{"formula": "a-In–Ga–Zn–O with cation ratio In:Ga:Zn = 2:1:3", "case": "O atom (neighbours Zn at 2.02 Å (which has 5 O), Ga at 2.07 Å (5 O), In at 2.15 Å (5 O), In at 2.25 Å (6 O)), sample 2, generated by quenching, no defect introduced, smeared by 1 eV, energy axis anchored to the peak position measured for ZnO", "xc": "r2SCAN with a full core hole", "remark": "not checked against measurements; a learned potential made the glass", "O K-edge XANES peak height (absolute cross section, peak 1 of 3) [Mb]": 0.89, "O K-edge XANES peak height (absolute cross section, 2nd of 3 peaks) [Mb]": 0.90, "O K-edge XANES peak cross-section (peak 3 of 3) [Mb]": 0.63}
{"formula": "a-Ga-Zn-O (cation ratio Ga:Zn = 1:2)", "case": "O atom (neighbours Ga at 1.83 Å (which has 4 O), Zn at 1.88 Å (4 O), Zn at 1.92 Å (4 O); 3.75 Å from the defect) at an O vacancy (charge +2; the missing O was bonded to 1 Ga and 2 Zn; nearest metals Zn at 2.4 Å, Ga at 2.4 Å, Zn at 3.0 Å, Zn at 3.2 Å and Zn at 3.5 Å), broadening of 1 eV, energy axis shifted so the ZnO peak matches experiment", "xc": "r2SCAN with half a core hole", "remark": "not checked against measurements; a learned potential made the glass", "O K-edge XANES peak height (absolute cross section, peak 1 of 3) [Mb]": 1.30, "O K-edge XANES peak height (absolute cross section, 2nd of 3 peaks) [Mb]": 0.97, "O K-edge XANES peak cross-section (peak 3 of 3) [Mb]": 0.52}
{"formula": "amorphous In-Ga-Zn oxide (In:Ga:Zn = 1:4:1)", "case": "O atom (neighbours Ga at 1.85 Å (which has 4 O), Ga at 1.86 Å (4 O), Ga at 1.97 Å (5 O)), defect-free, quenched sample 2, 1 eV broadening, energy scale calibrated to ZnO's measured peak", "xc": "LAK with a full core hole on r2SCAN geometries", "remark": "not checked against measurements; a learned potential made the glass", "O K-edge XANES peak height (absolute cross section, peak 1 of 3) [Mb]": 1.13, "O K-edge XANES peak height (absolute cross section, 2nd of 3 peaks) [Mb]": 0.76, "O K-edge XANES peak cross-section (peak 3 of 3) [Mb]": 0.67}
{"formula": "non-crystalline InGaZnO4 formed by cooling at 3 kelvin per picosecond", "case": "O atom (neighbours Ga at 1.86 Å (which has 5 O), In at 2.10 Å (5 O), In at 2.10 Å (5 O); 2.57 Å from the defect) at an O vacancy (charge 0; the missing O was bonded to 3 In and 1 Zn; nearest metals In at 1.4 Å, In at 2.0 Å, In at 2.7 Å, Zn at 2.7 Å and Ga at 3.1 Å), broadening of 1 eV, energy axis shifted so the ZnO peak matches experiment", "xc": "r2SCAN with half a core hole", "remark": "not checked against measurements; a learned potential made the glass; it may ionize in a larger cell", "O K-edge XANES peak height (absolute cross section, peak 1 of 4) [Mb]": 0.67, "O K-edge XANES peak height (absolute cross section, 2nd of 4 peaks) [Mb]": 0.93, "O K-edge XANES peak cross-section (peak 3 of 4) [Mb]": 0.87, "maximum cross-section of the 4th of 4 peaks in the O K-edge absorption spectrum [Mb]": 0.42}
{"formula": "a-In-Ga-O (cation ratio In:Ga = 2:1)", "case": "O atom (neighbours In at 2.16 Å (which has 5 O), In at 2.21 Å (6 O), In at 2.22 Å (6 O), In at 2.31 Å (5 O)), sample 3, generated by quenching, no defect introduced, smeared by 1 eV, energy axis anchored to the peak position measured for ZnO", "xc": "r2SCAN with half a core hole", "remark": "not checked against measurements; a learned potential made the glass", "O K-edge XANES peak height (absolute cross section, peak 1 of 3) [Mb]": 1.66, "O K-edge XANES peak height (absolute cross section, 2nd of 3 peaks) [Mb]": 0.81, "O K-edge XANES peak cross-section (peak 3 of 3) [Mb]": 0.38}
{"formula": "a-In–Ga–Zn–O with cation ratio In:Ga:Zn = 1:2:1", "case": "O atom (neighbours Ga at 1.92 Å (which has 5 O), Zn at 1.96 Å (4 O), Zn at 2.08 Å (4 O), In at 2.11 Å (6 O)), defect-free quenched model 8 in its rearranged, lower-energy state, convolved with a 1 eV broadening function, energy axis calibrated on the observed ZnO peak", "xc": "r2SCAN with half a core hole", "remark": "not checked against measurements; a learned potential made the glass", "O K-edge XANES peak height (absolute cross section, peak 1 of 3) [Mb]": 1.18, "O K-edge XANES peak height (absolute cross section, 2nd of 3 peaks) [Mb]": 0.94, "O K-edge XANES peak cross-section (peak 3 of 3) [Mb]": 0.46}
{"formula": "a-In-Zn-O (cation ratio In:Zn = 5:1)", "case": "O atom (neighbours In at 2.11 Å (which has 6 O), In at 2.11 Å (5 O), In at 2.22 Å (5 O), In at 2.46 Å (6 O)), sample 4, generated by quenching, no defect introduced, smeared by 1 eV, energy axis anchored to the peak position measured for ZnO", "xc": "r2SCAN with a full core hole", "remark": "not checked against measurements; a learned potential made the glass", "O K-edge XANES peak height (absolute cross section, peak 1 of 3) [Mb]": 1.10, "O K-edge XANES peak height (absolute cross section, 2nd of 3 peaks) [Mb]": 0.76, "O K-edge XANES peak cross-section (peak 3 of 3) [Mb]": 0.32}
{"formula": "a-In-Ga-O (cation ratio In:Ga = 1:2)", "case": "O atom (neighbours In at 2.06 Å (which has 5 O), Ga at 2.06 Å (5 O), Ga at 2.07 Å (5 O), In at 2.23 Å (6 O)), sample 5, generated by quenching, no defect introduced, smeared by 1 eV, energy axis anchored to the peak position measured for ZnO", "xc": "LAK with a full core hole on r2SCAN geometries", "remark": "not checked against measurements; a learned potential made the glass", "O K-edge XANES peak height (absolute cross section, peak 1 of 3) [Mb]": 1.13, "O K-edge XANES peak height (absolute cross section, 2nd of 3 peaks) [Mb]": 0.60, "O K-edge XANES peak cross-section (peak 3 of 3) [Mb]": 0.65}
{"formula": "amorphous In-Ga-Zn oxide (In:Ga:Zn = 5:1:6)", "case": "O atom (neighbours Zn at 2.04 Å (which has 4 O), In at 2.11 Å (6 O), In at 2.30 Å (6 O), In at 2.36 Å (6 O)), defect-free, quenched sample 7, 1 eV broadening, energy scale calibrated to ZnO's measured peak", "xc": "LAK with a full core hole on r2SCAN geometries", "remark": "not checked against measurements; a learned potential made the glass", "O K-edge XANES peak height (absolute cross section, peak 1 of 2) [Mb]": 1.35, "O K-edge XANES peak height (absolute cross section, 2nd of 2 peaks) [Mb]": 0.63}
{"formula": "amorphous Ga-Zn oxide (Ga:Zn = 1:5)", "case": "O atom (neighbours Ga at 1.84 Å (which has 4 O), Zn at 1.87 Å (3 O), Zn at 1.94 Å (4 O); 2.41 Å from the defect) at an O vacancy (charge +2; the missing O was bonded to 1 Ga and 3 Zn; nearest metals Zn at 2.1 Å, Zn at 2.2 Å, Zn at 2.3 Å, Ga at 2.4 Å and Zn at 3.5 Å), 1 eV broadening, energy scale calibrated to ZnO's measured peak", "xc": "LAK with a full core hole on r2SCAN geometries", "remark": "not checked against measurements; a learned potential made the glass; includes a lasting rearrangement of the glass", "O K-edge XANES peak height (absolute cross section, peak 1 of 3) [Mb]": 0.73, "O K-edge XANES peak height (absolute cross section, 2nd of 3 peaks) [Mb]": 1.05, "O K-edge XANES peak cross-section (peak 3 of 3) [Mb]": 0.39}